Simulation summary

model 3 of an N-containing O vacancy near the interface of SiO2 on Si(001), 0.3 Å from interface 1 on the Si side; TASK (remark: one site in one model; includes a wider rearrangement of the stack; its depth differs with its charge; the same calculation in HSE06 missed its lab check); transition level above valence band of Si (+1/-1): 0.21 eV